Simulation summary

Within r²SCAN+rVV10, an AlIn₃N₄(110) slab (I-42m, #121) is found to have a surface energy of 1.95 J/m².